reaction CH₃CH₂OH* + F* → CH₃CH₂O* + HF* on Ru(0001) precovered with 11.8 F per nm², slab area 1.02 × 10⁻¹⁴ cm² per cell / optB88-vdW//rev-vdW-DF2 (remark: the same calculation in rev-vdW-DF2 missed its lab check on clean surfaces' barriers; it binds differently on the clean surface) / transition-state energy relative to that on the clean surface, both referenced to the gas phase: 1.25 eV
the reaction SiH3Cl* → SiH3* + Cl* on Ni/Si-terminated NiSi(111) precovered with 1.9 acac per nm², 1.54 nm² cell, acac: acetylacetonate / optB88-vdW//rev-vdW-DF2 (remark: the same calculation in rev-vdW-DF2 missed its lab check on clean surfaces' barriers; the clean surface was searched harder than the layer; getting through the layer probably has a higher barrier; the clean surface's cell may differ in width; it binds differently on the clean surface) / transition-state energy relative to that on the clean surface, both referenced to the gas phase: -0.36 eV
elementary step HCOOH* → HCO* + OH* over Mo(321) at a (Cp) precoverage of 2.4 per nm², slab area 1.67 × 10⁻¹⁴ cm² per cell / rev-vdW-DF2 (remark: this method missed its lab check on clean surfaces' barriers; the layer has a lower arrangement that the search missed; the clean surface's cell may differ in width) / transition-state energy relative to that on the clean surface, both referenced to the gas phase: 0.03 eV
AlCl₃* dissociating to AlCl₂* + Cl* on Al/Ni-terminated NiAl(110) at 3.0 Me-amd/nm², 1.64 nm² cell, Me-amd: N,N'-dimethylacetamidinate / optB88-vdW//rev-vdW-DF2 (remark: the same calculation in rev-vdW-DF2 missed its lab check on clean surfaces' barriers; the clean surface's cell may differ in width) / transition-state energy relative to that on the clean surface, both referenced to the gas phase: 0.61 eV
dissociation of HCN* into CH* and N* on the Si-terminated (112) surface of tetragonal WSi₂ precovered with 12.1 N atoms/nm², slab area 1.24 × 10⁻¹⁴ cm² per cell / rev-vdW-DF2 (remark: this method missed its lab check on clean surfaces' barriers; the layer has a lower arrangement that the search missed; the barrier may be too high, as the path starts above the reactants' lowest state; the saddle has no imaginary mode on a rigid slab; the surface itself rearranges; counts from the reactant's rearranged layer; the top may be too high, as its layer is in a higher form than the reactant's; may include a further rebuilding of the surface; a lower path, on which other bonds change too, may exist; the barrier may be too low, as DFT didn't follow the whole path) / transition-state energy relative to that on the clean surface, both referenced to the gas phase: 0.36 eV
reaction Pt(CH3)3(Cp)* → Pt(CH3)2(Cp)* + CH3* on Si-terminated PtSi(011) (axes b < a < c) precovered with 3.8 CH3 per nm², slab area 1.58 × 10⁻¹⁴ cm² per cell / optB88-vdW//rev-vdW-DF2 (remark: the same calculation in rev-vdW-DF2 missed its lab check on clean surfaces' barriers; the saddle is mainly another motion than the bond's breaking; it binds differently on the clean surface) / transition-state energy relative to that on the clean surface, both referenced to the gas phase: -0.39 eV
reaction Ir(MeCp)(chd)* → Ir(cyclo[CH2CHCHCHCHCH])(MeCp)* + H* on Ir(211) precovered with 7.7 CO per nm², 1.82 nm² cell, chd: 1,3-cyclohexadiene / r2SCAN+rVV10//rev-vdW-DF2 (remark: the same calculation in rev-vdW-DF2 missed its lab check on clean surfaces' barriers; the clean surface's value is doubtful; it binds differently on the clean surface; the top lies below the separated reactants or products) / transition-state energy relative to that on the clean surface, both referenced to the gas phase: 2.05 eV
reaction NiCp(NO)* → Ni(cyclo[CCHCHCHCH])(NO)* + H* on Ni-terminated δ-Ni2Si(100) (axes b < a < c) precovered with 4.8 I per nm², slab area 1.05 × 10⁻¹⁴ cm² per cell / RPBE//rev-vdW-DF2 (remark: it binds differently on the clean surface) / transition-state energy relative to that on the clean surface, both referenced to the gas phase: 1.94 eV
reaction Rh(Me-amd)(CO)2* → Rh(CO)2* + Me-amd* on Rh(111) precovered with 7.6 CO per nm², 1.57 nm² cell, Me-amd: N,N'-dimethylacetamidinate / RPBE//rev-vdW-DF2 (remark: it binds differently on the clean surface) / transition-state energy relative to that on the clean surface, both referenced to the gas phase: 2.08 eV
the reaction SiH3N(CH3)2* → SiH2N(CH3)2* + H* on Si-terminated C54-TiSi2(111) precovered with 8.8 Br per nm², 1.36 nm² cell / r2SCAN+rVV10//rev-vdW-DF2 (remark: the same calculation in rev-vdW-DF2 missed its lab check on clean surfaces' barriers; the layer has a lower arrangement that the search missed; the surface itself rearranges; the search may have missed a lower arrangement of the layer; may include a further rebuilding of the surface; the layer is metastable; it binds differently on the clean surface) / transition-state energy relative to that on the clean surface, both referenced to the gas phase: 2.17 eV
SiH₃CH₃* dissociation to SiH₂CH₃* + H* on the (112) face of Si-terminated tetragonal MoSi₂ carrying 2.4 (CH₃)₃CN per nm², slab area 1.65 × 10⁻¹⁴ cm² per cell / r2SCAN+rVV10//rev-vdW-DF2 (remark: the same calculation in rev-vdW-DF2 missed its lab check on clean surfaces' barriers; the clean surface's cell may differ in width; it binds differently on the clean surface) / transition-state energy relative to that on the clean surface, both referenced to the gas phase: 0.84 eV
dissociation of adsorbed CoH(PF₃)₄ into adsorbed Co(PF₃)₄ and H on N(CH₃)₂-precovered Co/Si-terminated CoSi(100) (2.6 N(CH₃)₂/nm²), slab area 1.56 × 10⁻¹⁴ cm² per cell / rev-vdW-DF2 (remark: this method missed its lab check on clean surfaces' barriers; the clean surface's value is doubtful) / transition-state energy relative to that on the clean surface, both referenced to the gas phase: 0.32 eV
SiH₃Cl* → SiH₂Cl* + H* step on Si-terminated CoSi₂(111) at an N,N'-diisopropylacetamidinate (iPr-amd) precoverage of 1.3 nm⁻², 1.49 nm² cell, iPr-amd: N,N'-diisopropylacetamidinate / rev-vdW-DF2 (remark: this method missed its lab check on clean surfaces' barriers; the clean surface's cell may differ in width; DFT didn't follow the whole path; the clean surface's value is doubtful; it binds differently on the clean surface) / transition-state energy relative to that on the clean surface, both referenced to the gas phase: 0.15 eV
reaction CCHCHCHC* → CHCHCHC* + C* on Ru/Si-terminated CsCl-type RuSi(110) precovered with 14.4 Si per nm², slab area 0.97 × 10⁻¹⁴ cm² per cell / rev-vdW-DF2 (remark: this method missed its lab check on clean surfaces' barriers; the barrier may be too high, as the path starts above the reactants' lowest state; the surface itself rearranges; the layer rearranges into a higher form than its reference, and a lower one may exist) / transition-state energy relative to that on the clean surface, both referenced to the gas phase: -0.86 eV
reaction Si2Cl6* → 2 SiCl3* on Si-terminated IrSi(011) (axes b < a < c) precovered with 7.6 Cl per nm², slab area 1.57 × 10⁻¹⁴ cm² per cell / r2SCAN+rVV10//rev-vdW-DF2 (remark: the same calculation in rev-vdW-DF2 missed its lab check on clean surfaces' barriers; the layer rearranges into a higher form than its reference, and a lower one may exist; only an estimate, as no saddle converged; the clean surface's value is doubtful; it binds differently on the clean surface) / transition-state energy relative to that on the clean surface, both referenced to the gas phase: 3.24 eV
reaction AlH(CH3)2* → AlH(CH3)* + CH3* on Al-terminated θ-CuAl2(001) precovered with 1.1 iPr-amd per nm², 1.83 nm² cell, iPr-amd: N,N'-diisopropylacetamidinate / optB88-vdW//rev-vdW-DF2 (remark: the same calculation in rev-vdW-DF2 missed its lab check on clean surfaces' barriers; the clean surface's cell may differ in width) / transition-state energy relative to that on the clean surface, both referenced to the gas phase: -0.03 eV
reaction Ru(C6H6)(chd)* → Ru(chd)* + C6H6* on Al-terminated RuAl(100) precovered with 1.9 CH3CH(CH2)CH3 per nm², 1.61 nm² cell, chd: 1,3-cyclohexadiene / RPBE//rev-vdW-DF2 (remark: only an estimate, as no saddle converged; it binds differently on the clean surface; the clean surface's value is doubtful) / transition-state energy relative to that on the clean surface, both referenced to the gas phase: 0.44 eV
reaction ScCp3* → Sc(cyclo[CCHCHCHCH])Cp2* + H* on Al/Sc-terminated Al3Sc(111) precovered with 3.4 C2H5 per nm², slab area 2.03 × 10⁻¹⁴ cm² per cell / RPBE//rev-vdW-DF2 (remark: the surface itself rearranges; the layer rearranges into a higher form than its reference, and a lower one may exist) / transition-state energy relative to that on the clean surface, both referenced to the gas phase: 1.19 eV
dissociation of adsorbed Si₂H₆ into SiH₃SiH₂* and H* on Si-terminated NiSi₂(111) bearing 7.8 CO per nm², slab area 1.15 × 10⁻¹⁴ cm² per cell / optB88-vdW//rev-vdW-DF2 (remark: the same calculation in rev-vdW-DF2 missed its lab check on clean surfaces' barriers; the layer has a lower arrangement that the search missed; the surface itself rearranges; counts from the reactant's rearranged layer; the top may be too high, as its layer is in a higher form than the reactant's; the layer is metastable; only an estimate, as no saddle converged) / transition-state energy relative to that on the clean surface, both referenced to the gas phase: -0.21 eV
reaction Si₂H₆* + Cl* -> SiH₃SiH₂* + HCl* on silicon-terminated TaSi₂(101̄2) precovered with 9.2 Cl/nm², slab area 1.53 × 10⁻¹⁴ cm² per cell / rev-vdW-DF2 (remark: this method missed its lab check on clean surfaces' barriers; the layer has a lower arrangement that the search missed; the barrier may be too high, as the path starts above the reactants' lowest state; the surface itself rearranges; may include a further rebuilding of the surface; the layer is metastable; the clean surface was searched harder than the layer; it binds differently on the clean surface) / transition-state energy relative to that on the clean surface, both referenced to the gas phase: 2.94 eV
Si₂H₆* → 2SiH₃* step on Si-terminated NbSi₂(101̄2) + 9.1 Cl/nm², slab area 1.53 × 10⁻¹⁴ cm² per cell / RPBE//rev-vdW-DF2 (remark: the layer has a lower arrangement that the search missed; the surface itself rearranges; counts from the reactant's rearranged layer; the top may be too high, as its layer is in a higher form than the reactant's; the search may have missed a lower arrangement of the layer; may include a further rebuilding of the surface; getting through the layer probably has a higher barrier; only an estimate, as no saddle converged; it binds differently on the clean surface; the clean surface's value is doubtful) / transition-state energy relative to that on the clean surface, both referenced to the gas phase: 2.59 eV